Simulation summary

| formula | space group | case | theory | average volume per atom [A^3/atom] |
|---|---|---|---|---|
| ZnTeO4 | P2/c | at 12 GPa | PBEsol | 10.4 |
| orthorhombic Ti₃Sn | - | - | HSE03 | 17.7 |
| VGaF6 | R-3 | - | SevenNet-l3i5 (machine-learned potential) | 13.0 |
| Hf-V-Ta-Nb compound HfVTa₄Nb₄ | P1̄ | - | PET-OMAD-S (machine-learned potential) | 17.5 |
| NbPt₂S₃Se₃ | Cm | - | r2SCAN+D3(BJ) | 20.8 |
| Rb₂TeS₂ | Cmc2₁ | - | PET-OMat-S (machine-learned potential) | 34.2 |
| HgZn₂SeTe₂ | Imm2 | +1% [010] uniaxial strain | HSE06 | 29.1 |
| SnSiO₄ | I4̄ | -2.4% [100] uniaxial strain | PET-OMat-S (machine-learned potential) | 18.1 |